Calculated properties

SnTiZrBa3O9 (#38) / SevenNet-0 (machine-learned potential) (remark: doubtful: the cell and its end members may not have kept one structure) / Ba3Ti2SnO9–Ba3Zr2SnO9 mixing energy (Cmmm endmembers as reference): 2.805 meV atom⁻¹